At the r²SCAN molecular dynamics level, the recoil ejection of H2O from the surface of OH-bearing amorphous Al$_{2}$O$_{3}$, rearranged (one run with H$_{2}$O recoiling as a unit at an initial 1.923 eV along the outward normal, bound to the surface by 1 O–Al bond, its O starting 1.98 Å below the uppermost atom, 1.11 nm² supercell at 0 K) (remark: may be off, as the trajectory didn't conserve energy well; a learned potential made the glass) shows a normal component of the H$_{2}$O kinetic energy after 206.8 fs of 0.11 eV.